DFT results

La₃O₄I in P4/mmm; GGA-PBEsol; polycrystalline shear modulus in the Voigt-Reuss-Hill approximation: 29.07 GPa; Hill Young's modulus EH: 74.70 GPa; C11: 149.4 GPa; C12: 52.67 GPa; C13: 25.91 GPa
PtNiCu2 in I-4m2; EAM (force field); polycrystalline shear modulus in the Voigt-Reuss-Hill approximation: 59.73 GPa; Hill Young's modulus EH: 161.1 GPa; E − E(P4/mmm): -11.36 meV/atom; Poisson's ratio (Hill): 0.349; longitudinal wave velocity of the polycrystalline aggregate: 4.363 km/s; aggregate shear-wave velocity VS: 2.103 km/s